DFT results

Rh5Ge7 (space group I4mm, no. 107)
functional: r2SCAN+SOC
density of electronic states g(E) within roughly 0.4 eV on either side of the Fermi level: 0.395 states/eV per atom